Calculated properties

When HCl on unpassivated, bare Ru(10-10) (coverage 1.09 per nm², reacted: split into Cl (on Ru) and H (on Ru), 1 Cl-H bond opened) is calculated with rev-vdW-DF2, the d_min(Cl_ads-Ru_surf) is 2.40 angstrom.